Computed values

BaCu2O2(101)/SrCu2O2(101) heterojunction, fit 2 by r2SCAN+rVV10 with HSE06 band edges -> band offset VBM(film) − VBM(substrate) 0.175 eV, band offset CBM(film) − CBM(substrate) -0.334 eV
hexagonal CdS(11-20)/trigonal SiO2(01-11) heterojunction by r2SCAN+rVV10 with HSE06 band edges -> band offset VBM(film) − VBM(substrate) 2.30 eV, band offset CBM(film) − CBM(substrate) -3.37 eV
NaCl(100)/InGaP2(001) [zincblende (100)] heterojunction by r2SCAN+rVV10 with HSE06 band edges -> band offset VBM(film) − VBM(substrate) -3.85 eV, band offset CBM(film) − CBM(substrate) 1.05 eV
CaMg2N2(0001)/Ba2SnO4(001) heterojunction by r2SCAN+rVV10 with HSE06 band edges -> band offset VBM(film) − VBM(substrate) 2.93 eV, band offset CBM(film) − CBM(substrate) 1.82 eV
PbF2(111)/SrF2(111) heterojunction by r2SCAN+rVV10 with HSE06 band edges -> band offset VBM(film) − VBM(substrate) 2.35 eV, band offset CBM(film) − CBM(substrate) -1.29 eV
KMgF3(100)/K2HgO2(001) heterojunction by r2SCAN+rVV10 with HSE06 band edges -> band offset VBM(film) − VBM(substrate) -2.61 eV, band offset CBM(film) − CBM(substrate) 3.90 eV
Ba3SiO5(001)/hexagonal CdSe(11-20) heterojunction by r2SCAN+rVV10 with HSE06 band edges -> band offset VBM(film) − VBM(substrate) 0.608 eV, band offset CBM(film) − CBM(substrate) 4.09 eV
ZnO(11-20)/AlGaAs2(112) [zincblende (110)] heterojunction by r2SCAN+rVV10 with HSE06 band edges -> band offset VBM(film) − VBM(substrate) -1.41 eV, band offset CBM(film) − CBM(substrate) -0.637 eV
Pn-3m SiC2N4(111) on P-421m BaTe3(101) by r2SCAN+rVV10 with HSE06 band edges -> band offset VBM(film) − VBM(substrate) -1.18 eV, band offset CBM(film) − CBM(substrate) 3.00 eV
Pm-3m SrTiO3(110) on Pnma La2TiO5(100), fit 3 by r2SCAN+rVV10 with HSE06 band edges -> band offset VBM(film) − VBM(substrate) 0.266 eV, band offset CBM(film) − CBM(substrate) -1.49 eV
BeTe(110)/CuInS2(110) heterojunction by r2SCAN+rVV10 with HSE06 band edges -> band offset VBM(film) − VBM(substrate) 0.527 eV, band offset CBM(film) − CBM(substrate) 1.72 eV
F-43m GaAs(110) on Fd-3m Si(100), fit 4 by r2SCAN+rVV10 with HSE06 band edges -> band offset VBM(film) − VBM(substrate) -0.136 eV, band offset CBM(film) − CBM(substrate) 0.0543 eV; vs expt.: the interface of Si with GaAs: valence band offset 0.05 eV (in size, GaAs layer deposited on Si, strain state unknown), conduction band offset 0.19 eV (in size, (110) face, amorphous Si on GaAs(110), photoemission)
PbF2(110)/PbF4(001) heterojunction by r2SCAN+rVV10 with HSE06 band edges -> band offset VBM(film) − VBM(substrate) 2.96 eV, band offset CBM(film) − CBM(substrate) 4.63 eV
KTaO3(100)/BaSrTi2O6(110) [perovskite (100)] heterojunction by r2SCAN+rVV10 with HSE06 band edges -> band offset VBM(film) − VBM(substrate) -0.800 eV, band offset CBM(film) − CBM(substrate) -0.676 eV
CaS(100)/LaSF(001) heterojunction by r2SCAN+rVV10 with HSE06 band edges -> band offset VBM(film) − VBM(substrate) 0.289 eV, band offset CBM(film) − CBM(substrate) 1.33 eV
Li2O(111)/NiPS3(001) heterojunction by r2SCAN+rVV10 with HSE06 band edges -> band offset VBM(film) − VBM(substrate) 1.00 eV, band offset CBM(film) − CBM(substrate) 4.67 eV